{"formula": "monoclinic GdAlCl6", "sg": "C2", "xc": "DFT-HSE06", "calculated Eg (monolayer) [eV]": 5.88}
{"formula": "orthorhombic UO2Cl", "sg": "Cmcm", "xc": "DFT-HSE06", "calculated Eg (monolayer) [eV]": 3.27}
{"formula": "Mo2Sb2O11", "sg": "R-3m", "xc": "DFT-HSE06", "calculated Eg (monolayer) [eV]": 3.84}
{"formula": "AcHBrCl", "sg": "R3m", "xc": "DFT-HSE06", "calculated Eg (monolayer) [eV]": 5.76}
{"formula": "triclinic CdC12N2H10Br2", "sg": "P-1", "xc": "DFT-HSE06", "calculated Eg (monolayer) [eV]": 2.41}
{"formula": "monoclinic AuAsSe", "sg": "P21/c", "xc": "DFT-HSE06", "calculated Eg (monolayer) [eV]": 1.37}
{"formula": "monoclinic MnIBr", "sg": "P21/c", "xc": "r2SCAN+U+rVV10", "calculated Eg (monolayer) [eV]": 3.11, "calculated lowest spin-allowed direct gap of the isolated layer [eV]": 3.78, "calculated monolayer band gap with spin-orbit coupling [eV]": 2.89}
{"formula": "monoclinic PtSnS4", "sg": "P2/m", "xc": "DFT-HSE06", "calculated Eg (monolayer) [eV]": 2.13}
{"formula": "monoclinic Ca2P2S6", "sg": "C2/m", "xc": "r2SCAN+rVV10", "calculated Eg (monolayer) [eV]": 2.99}
{"formula": "monoclinic Zr2TiS6", "sg": "C2/m", "xc": "r2SCAN+rVV10", "calculated Eg (monolayer) [eV]": 0.95, "calculated Eg,dir (monolayer) [eV]": 0.97}
{"formula": "NaC6O2Br4", "sg": "P21/c", "xc": "DFT-HSE06", "calculated Eg (monolayer) [eV]": 1.35}
{"formula": "triclinic GaSe2", "sg": "P-1", "xc": "r2SCAN+rVV10", "calculated Eg (monolayer) [eV]": 1.11}
{"formula": "monoclinic indium(III) chloride", "sg": "C2/m", "xc": "DFT-HSE06", "calculated Eg (monolayer) [eV]": 5.40}
{"formula": "triclinic LiTi2I6", "sg": "P-1", "xc": "DFT-HSE06", "calculated Eg (monolayer) [eV]": 1.26}
{"formula": "triclinic YPSe3S", "sg": "P-1", "xc": "DFT-HSE06", "calculated Eg (monolayer) [eV]": 2.65}
{"formula": "TaSeS", "sg": "R3m", "xc": "r2SCAN+rVV10", "calculated Eg (monolayer) [eV]": 0.00}
{"formula": "NaTiI4", "sg": "P2/m", "xc": "DFT-HSE06", "calculated Eg (monolayer) [eV]": 2.48}
{"formula": "rhombohedral BaSrAuAl", "sg": "R3m", "xc": "r2SCAN+rVV10", "calculated Eg (monolayer) [eV]": 0.00}
{"formula": "monoclinic C10H18N2O6Zn2", "sg": "P21/c", "xc": "DFT-HSE06", "calculated Eg (monolayer) [eV]": 5.20}
{"formula": "trigonal DyErGeCl2", "sg": "P3m1", "xc": "DFT-HSE06", "remark": "4f levels left out", "calculated Eg (monolayer) [eV]": 0.47}
{"formula": "monoclinic BiSbS3", "sg": "C2/m", "xc": "DFT-HSE06", "calculated Eg (monolayer) [eV]": 2.22}
{"formula": "monoclinic AsP", "sg": "C2/m", "xc": "DFT-HSE06", "calculated Eg (monolayer) [eV]": 2.47}
{"formula": "monoclinic bismuth disulfide", "sg": "P21", "xc": "DFT-HSE06", "calculated Eg (monolayer) [eV]": 2.03}
{"formula": "rhombohedral Sr2RhCu", "sg": "R3m", "xc": "r2SCAN+rVV10", "calculated Eg (monolayer) [eV]": 0.00}
{"formula": "monoclinic magnesium tungstate", "sg": "C2/c", "xc": "r2SCAN+rVV10", "calculated Eg (monolayer) [eV]": 4.64, "calculated monolayer band gap with spin-orbit coupling [eV]": 4.60}
{"formula": "In3SeF7", "sg": "P3m1", "xc": "DFT-HSE06", "calculated Eg (monolayer) [eV]": 4.31}
{"formula": "monoclinic NbWTe4", "sg": "Cm", "xc": "r2SCAN+rVV10", "calculated Eg (monolayer) [eV]": 0.00}
{"formula": "orthorhombic Sc2SeSBr2", "sg": "Pmm2", "xc": "DFT-HSE06", "calculated Eg (monolayer) [eV]": 2.71}
{"formula": "orthorhombic ScTeCl", "sg": "Pmmn", "xc": "DFT-HSE06", "calculated Eg (monolayer) [eV]": 1.17}
{"formula": "PbSe", "sg": "I4/mmm", "xc": "DFT-HSE06", "calculated Eg (monolayer) [eV]": 1.86}
{"formula": "Yb2Te5O13", "sg": "P-1", "xc": "DFT-HSE06", "calculated Eg (monolayer) [eV]": 4.03}
{"formula": "rhombohedral AcI2F", "sg": "R3m", "xc": "DFT-HSE06", "calculated Eg (monolayer) [eV]": 4.39}